First-principles data

| crystal | space group | functional | calculated lowest direct bandgap [eV] |
|---|---|---|---|
| KLaSiSe2S2 | P21 | DFT-r2SCAN | 2.952 |